Simulation summary

According to detailed balance with unit sticking on rev-vdW-DF2, the cyclic adsorbate cyclo[CH2CH2CH2CH2CH2] on a Mo(111) slab (remark: this method missed its lab check on binding energies) has a log10(kd/s⁻¹) for desorption at 200 °C of 10.1, a log10(kd/s⁻¹) for desorption at 300 °C of 11.0 and a log10(kd/s⁻¹) for desorption at 400 °C of 11.6.
At the detailed balance with unit sticking on rev-vdW-DF2 level, HCl adsorbed on Mo/Si-terminated tetragonal MoSi2(110) (remark: this method missed its lab check on binding energies; some starts fell apart, so it may be short-lived) shows a log10(kd/s⁻¹) for desorption at 200 °C of 9.6, a log10(kd/s⁻¹) for desorption at 300 °C of 10.4 and a log10(kd/s⁻¹) for desorption at 400 °C of 10.9.
At the detailed balance with unit sticking on rev-vdW-DF2 level, Ru(tmm)(CO)3 adsorbed on Ru(0001) (tmm: trimethylenemethane) (remark: this method missed its lab check on binding energies; some starts fell apart, so it may be short-lived) shows a log10(kd/s⁻¹) for desorption at 200 °C of -18.3, a log10(kd/s⁻¹) for desorption at 300 °C of -12.0 and a log10(kd/s⁻¹) for desorption at 400 °C of -7.5.